According to DFT (r2SCAN), the 99Ru Mössbauer spectrum of Sc6RuBi2 (P-62m) has an isomeric shift of ruthenium referred to Ru metal of 0.31 mm/s, a signed quadrupole coupling constant (QCC) of Ru of 0.71 mm/s, a principal EFG component V_zz at the Ru site of 9.11 ×10²¹ V/m² and an EFG asymmetry parameter η at the Ru site of 0.00. At the DFT (r2SCAN) level, the 99Ru nuclear gamma resonance (NGR) spectrum of SnRuS (P2_1/c) shows an isomeric shift of ruthenium referred to Ru metal of -0.44 mm/s, a signed quadrupole coupling constant (QCC) of Ru of 0.28 mm/s, a principal EFG component V_zz at the Ru site of 3.62 ×10²¹ V/m² and an EFG asymmetry parameter η at the Ru site of 0.98. According to DFT (r2SCAN), the 99Ru nuclear gamma resonance (NGR) spectrum of V3Ru (Immm) has an isomeric shift of ruthenium referred to Ru metal of 0.23 mm/s, a signed quadrupole coupling constant (QCC) of Ru of 0.39 mm/s, a principal EFG component V_zz at the Ru site of 5.02 ×10²¹ V/m² and an EFG asymmetry parameter η at the Ru site of 0.22. According to DFT (r2SCAN), the 99Ru nuclear gamma resonance (NGR) spectrum of Y3Ru2Ir (P4/mmm) has an isomeric shift of ruthenium referred to Ru metal of -0.20 mm/s and a signed quadrupole coupling constant (QCC) of Ru of 0.07 mm/s. According to DFT (r2SCAN), the 99Ru nuclear gamma resonance (NGR) spectrum of La6Mg23Ru (Fm-3m) has an isomeric shift of ruthenium referred to Ru metal of 0.53 mm/s and a signed quadrupole coupling constant (QCC) of Ru of 0.00 mm/s. According to r²SCAN+rVV10, the 99Ru Mössbauer spectrum of Ag2RuBr4F2 (C2/m) has an isomeric shift of ruthenium referred to Ru metal of -0.35 mm/s, a signed quadrupole coupling constant (QCC) of Ru of 0.65 mm/s, a principal EFG component V_zz at the Ru site of 8.39 ×10²¹ V/m² and an EFG asymmetry parameter η at the Ru site of 0.03. At the DFT (r2SCAN) level, the 99Ru nuclear gamma resonance (NGR) spectrum of CsCuRuF6 (C2/c) shows an isomeric shift of ruthenium referred to Ru metal of -0.73 mm/s, a signed quadrupole coupling constant (QCC) of Ru of -1.30 mm/s, a principal EFG component V_zz at the Ru site of -16.8 ×10²¹ V/m² and an EFG asymmetry parameter η at the Ru site of 0.39. At the DFT (r2SCAN) level, the 99Ru nuclear gamma resonance (NGR) spectrum of RaRu2Xe5F22 (Fmmm) shows an isomeric shift of ruthenium referred to Ru metal of 0.08 mm/s, a signed quadrupole coupling constant (QCC) of Ru of 0.21 mm/s, a principal EFG component V_zz at the Ru site of 2.77 ×10²¹ V/m² and an EFG asymmetry parameter η at the Ru site of 0.03. At the DFT (r2SCAN) level, the 99Ru nuclear gamma resonance (NGR) spectrum of 6H-perovskite Ba3YbRu2O9 shows an isomeric shift of ruthenium referred to Ru metal of -0.07 mm/s and an EFG asymmetry parameter η at the Ru site of 0.00. At the DFT (r2SCAN) level, the 99Ru nuclear gamma resonance (NGR) spectrum of La2RuAu (P2/m) shows an isomeric shift of ruthenium referred to Ru metal of 0.00 mm/s, a signed quadrupole coupling constant (QCC) of Ru of -0.83 mm/s, a principal EFG component V_zz at the Ru site of -10.8 ×10²¹ V/m² and an EFG asymmetry parameter η at the Ru site of 0.18. According to DFT (r2SCAN), the 99Ru nuclear gamma resonance (NGR) spectrum of V2RuIr (Cmcm) has an isomeric shift of ruthenium referred to Ru metal of 0.00 mm/s, a signed quadrupole coupling constant (QCC) of Ru of -0.15 mm/s, a principal EFG component V_zz at the Ru site of -1.96 ×10²¹ V/m² and an EFG asymmetry parameter η at the Ru site of 0.93. According to DFT (r2SCAN), the 99Ru nuclear gamma resonance (NGR) spectrum of Nb3V2Ru (Cmmm) has an isomeric shift of ruthenium referred to Ru metal of 0.14 mm/s, a signed quadrupole coupling constant (QCC) of Ru of 0.45 mm/s, a principal EFG component V_zz at the Ru site of 5.78 ×10²¹ V/m² and an EFG asymmetry parameter η at the Ru site of 0.04.